near-interface Si vacancy in SiO2/Si0.75Ge0.25(001) with the Si0.75Ge0.25 strained to match Si, 5.0 Å into the Si0.75Ge0.25 from interface 1, at a site bonded to 1 Ge + 3 Si, Fermi level at the VBM of Si0.75Ge0.25, against Si by HSE06 (remark: one site in one model; not checked against measurements) -> E^f (q = -2) 4.50 eV